r²SCAN+rVV10 gives a free-standing (101) slab of polar orthorhombic (Pca21) HfO<sub>2</sub> with 12 cation layers (P ∥ c, 3 H<sub>2</sub>O(ads) per face and 1 H⁺ transferred (+ face → − face) per 36 Å² cell) (remark: not checked against measurements) a change from the bulk in the spacing between cation layers 7 and 8 (counted from the polarization's positive face) of -0.2 %, a change from the bulk in the spacing between cation layers 8 and 9 (counted from the polarization's positive face) of 0.0 %, a change from the bulk in the spacing between cation layers 9 and 10 (counted from the polarization's positive face) of -0.3 %, a change from the bulk in the spacing between cation layers 10 and 11 (counted from the polarization's positive face) of 0.3 % and a change from the bulk in the spacing between cation layers 11 and 12 (counted from the polarization's positive face) of -2.1 %.
r²SCAN+rVV10 predicts that a free-standing (101) film of 8 cation layers cut from polar orthorhombic (Pca21) ZrO2 (polar axis c, with 1 × (Cl⁻ added on the positive face and H⁺ added on the negative face) per 37 Å² cell) (remark: not checked against measurements) has a change from the bulk in the spacing between cation layers 7 and 8 (counted from the polarization's positive face) of -10.6 %.
r²SCAN+rVV10 gives a free-standing (011) slab of polar orthorhombic (Pca21) Hf<sub>0.5</sub>Zr<sub>0.5</sub>O<sub>2</sub> with 8 cation layers (polar axis c, Hf and Zr in alternate planes, at +3% biaxial strain, with 1 × (OH⁻ added on the positive face and H⁺ added on the negative face) per 40 Å² cell) (remark: not checked against measurements) a change from the bulk in the spacing between cation layers 7 and 8 (counted from the polarization's positive face) of -13.0 %.